Simulation summary

tetragonal Fe4CoNi15 (P4/mmm, tetragonal) by DFT-HSE06 -> magnetic moment per atom 1.40 Bohr magnetons per atom
W5TiNi2 (P-4m2) by HSEsol -> volume per atom 14.2 Å^3/atom